## polar orthorhombic (Pca21) ZrO2 with Ti on 9.38% of the cation sites, stress-free, one quasi-random Zr29Ti3O64 cell, uniform polarization reversal through the tetragonal structure
HSE06 on r2SCAN+rVV10 geometries results
theoretical VBM–CBM gap (at the transition state): 4.82 eV

## two-atom system of uncharged He and Pd in free space, lowest electronic state found, relative to the separate atoms
scalar-relativistic Hartree-Fock results
remark: not checked against measurements
interatomic potential at 0.07 Å: 10770.3 eV
interatomic potential at 0.1 Å: 6256.8 eV
interatomic potential at 0.125 Å: 4314.8 eV
interatomic potential at 0.15 Å: 3126.6 eV
interatomic potential at 0.2 Å: 1838.0 eV
interatomic potential at 0.25 Å: 1195.0 eV